First-principles data

We ran r²SCAN+D3(BJ) on LaYAl2O6 (I-42m, tetragonal) and found that its average volume per atom is 10.4 Å³/atom.

We ran PET-OMat-S (machine-learned potential) on ThGeSe (I4/mmm) (+1.2% uniaxial strain along [100]) and found that its average volume per atom is 24.5 Å³/atom.